Calculations on an In atom (bonded to 5 O at 2.07 to 2.22 Å) in low-density amorphous structure of InGaZnO4 at 4.75 grams per cubic centimetre (non-defective cell, melt-quench realization 4) with r2SCAN meta-GGA (remark: such values missed their lab check, which had only other elements; a learned potential made the glass) yield a C_Q(¹¹⁵In) of 209 MHz and a quadrupole asymmetry parameter η of 0.81.